Simulation summary

La2MgO4 (space group #64), Ca replacing La; r2SCAN, against HSE06's band edges; deepest defect level measured from the nearest band edge 0.88 eV; defect acceptor level above the valence band edge 0.88 eV
V9Fe3Ga4 (space group #6), (101) slab; r²SCAN; surface energy per unit area 2.29 J/m²